r2SCAN meta-GGA gives Sr2HfGeO6 in I4/m a ΔHf of -3.08 eV/atom.
r2SCAN+D4 predicts that NbOBr2 in C2, #5 has a ΔHf of -1.79 eV/atom.
r2SCAN+rVV10 predicts that Pb2PtBr6 (lead platinum bromide) in P2_1/c, #14 has a ΔHf of -0.79 eV/atom.
r2SCAN+rVV10 gives KAgThCl6 (potassium silver thorium chloride) in P-3, #147 a ΔHf of -2.12 eV/atom.
r2SCAN+rVV10 predicts that Tl3SbO3 in Pc, #7 has a ΔHf of -1.01 eV/atom.
r2SCAN+rVV10 predicts that ordered CsI0.25Br0.75 in P4/mmm, #123 has a ΔHf of -1.99 eV/atom.
r2SCAN meta-GGA gives Cs3ZnH5 (cesium zinc hydride) in I4/mcm, #140 a ΔHf of -0.33 eV/atom.
r2SCAN meta-GGA gives Rh2HfSn intermetallic in I4/mmm, #139 a ΔHf of -0.84 eV/atom.